CH₃CH₂CH₂* → CH₃CH₂CH* + H* on Ir(111) by harmonic transition-state theory on optB88-vdW//rev-vdW-DF2 (remark: the same calculation in rev-vdW-DF2 missed its lab check on barriers) → log10 of the forward rate constant in s⁻¹ (200 °C) 9.7, log10 of the forward rate constant in s⁻¹ (300 °C) 10.2, log10 of the forward rate constant in s⁻¹ (400 °C) 10.7, log10 of the backward rate constant in s⁻¹ (300 °C, per site at unit coverages) 8.3
the reaction CH2CH(C)O* → CH2CHO* + C* on Mo(321) by harmonic transition-state theory on RPBE//rev-vdW-DF2 → log10 of the forward rate constant in s⁻¹ (200 °C) 8.0, log10 of the forward rate constant in s⁻¹ (300 °C) 8.9, log10 of the forward rate constant in s⁻¹ (400 °C) 9.6, log10 of the backward rate constant in s⁻¹ (300 °C, per site at unit coverages) 7.6
the reaction CH2C(CH2)CH2O* + O* → CH2C(CH)CH2O* + OH* on Ru(10-15) by harmonic transition-state theory on optB88-vdW//rev-vdW-DF2 (remark: the same calculation in rev-vdW-DF2 missed its lab check on barriers) → log10 of the forward rate constant in s⁻¹ (200 °C, per site at unit coverages) -4.2, log10 of the forward rate constant in s⁻¹ (300 °C, per site at unit coverages) -1.2, log10 of the forward rate constant in s⁻¹ (400 °C, per site at unit coverages) 0.9, log10 of the backward rate constant in s⁻¹ (300 °C, per site at unit coverages) 1.9
adsorbed MoI₂ + adsorbed H → adsorbed MoI + adsorbed HI on Si-terminated tetragonal MoSi₂(112) by harmonic transition-state theory on rev-vdW-DF2 (remark: this method missed its lab check on barriers; the saddle has no imaginary mode on a rigid slab) → log10 of the forward rate constant in s⁻¹ (200 °C, per site at unit coverages) -6.7, log10 of the forward rate constant in s⁻¹ (300 °C, per site at unit coverages) -3.3, log10 of the forward rate constant in s⁻¹ (400 °C, per site at unit coverages) -0.8, log10 of the backward rate constant in s⁻¹ (300 °C, per site at unit coverages) 12.5
the reaction SiCl3* → SiCl2* + Cl* on Si-terminated Mo3Si(110) by harmonic transition-state theory on optB88-vdW//rev-vdW-DF2 (remark: the same calculation in rev-vdW-DF2 missed its lab check on barriers) → log10 of the forward rate constant in s⁻¹ (200 °C) 9.3, log10 of the forward rate constant in s⁻¹ (300 °C) 10.0, log10 of the forward rate constant in s⁻¹ (400 °C) 10.4, log10 of the backward rate constant in s⁻¹ (300 °C, per site at unit coverages) 11.0
CH₂C(C)O* → CHC(C)O* + H* on Rh(211) by harmonic transition-state theory on RPBE//rev-vdW-DF2 → log10 of the forward rate constant in s⁻¹ (200 °C) 8.0, log10 of the forward rate constant in s⁻¹ (300 °C) 9.0, log10 of the forward rate constant in s⁻¹ (400 °C) 9.8, log10 of the backward rate constant in s⁻¹ (300 °C, per site at unit coverages) 7.0